According to DFT (r2SCAN), an O atom (bonded to 1 In and 3 Zn; 3.67 Å from the defect) at an O vacancy holding one H (charge +1; as H on metal; the missing O was bonded to 2 Ga and 1 Zn; nearest metals Zn at 2.0 Å, Ga at 2.5 Å, Ga at 3.3 Å, In at 3.6 Å and In at 3.7 Å) in low-density amorphous structure of InGaZnO4 at 4.75 grams per cubic centimetre (remark: not checked against measurements; a learned potential made the glass; includes a lasting rearrangement of the glass; without the cell's charged background, about 0.2 eV higher per unit of positive charge; with the core hole its sign may differ) has a ΔEB(O 1s, initial state) with respect to the pristine-film O average of 0.28 eV and an initial-state O 1s core-level binding energy shift relative to the same atom in the defect-free structure of 0.10 eV.